DFT results

crystal & symmetry & theory & elastic shear modulus [GPa] & Young's modulus [GPa] \\
\hline
Ca$_2$Nb$_2$O$_7$ & Pna2$_1$ & DFT (r2SCAN) & 69 & 177 \\
Ni2Be3Si & R3m & DFT (r2SCAN) & 111 & 277 \\
La$_2$Ti$_4$O$_{11}$ & P2$_1$ & DFT (r2SCAN) & 67 & 177 \\
DyAlB4 & Cmmm & DFT (r2SCAN) & 163 & 379 \\
Na$_7$Ca$_2$Pd & P4/mmm & DFT (r2SCAN) & 6 & 16 \\
Mg$_6$GeN$_2$Se & Fm-3m & DFT (r2SCAN) & 74 & 175 \\
Tb$_2$ScNi$_6$Al$_9$ & P6/mmm & DFT (r2SCAN) & 77 & 193 \\
GeNb3O3Br8F & P1 & DFT (r2SCAN) & 7 & 18 \\